Simulation summary

Within r2SCAN+rVV10, lithium barium tin sulfide (Li₂BaSnS₄) (space group #121) is found to have a magnetization M of 0.00 μB/atom.

Within r²SCAN, lutetium magnesium oxide (Lu₂MgO₄) (space group #227) is found to have a ρ of 7.70 g/cm3 and a cohesive energy per atom of 6.58 eV atom⁻¹.

Within r2SCAN+rVV10, the Co(CN)₃ (100) surface (space group #225) (spin polarization neglected) is found to have a surface energy of 0.80 J/m2.

Within r²SCAN, yttrium copper oxide (YCuO₃) (space group #194) is found to have a computed band gap of 0.00 eV.